Simulation summary

## rhombohedral Fe2BiLaO6 (R3, #146), Cd dopant on a Fe site (CdFe) (site 1 of 2), 1 in 6
RPBE results
total magnetic moment per cell: 4 Bohr magnetons
maximum local spin moment: 3.778 Bohr magnetons

## Ba2LaTaO6 (R-3), N substituting for O, 16.7% N
GGA-PBEsol results
total magnetic moment per cell: 1 Bohr magnetons
maximum local spin moment: 0.510 Bohr magnetons